HISS predicts that H interstitial in low-density amorphous InGaZnO4 (5.53 g/cm³) (electron chemical potential at the CBM, ½H2 as the reservoir) (remark: a learned potential made the glass; not checked against measurements; some of its traps are shallow in r2SCAN, and may ionise in a larger cell) has a SD of E_form over sites (charge state -1) of 0.39 eV.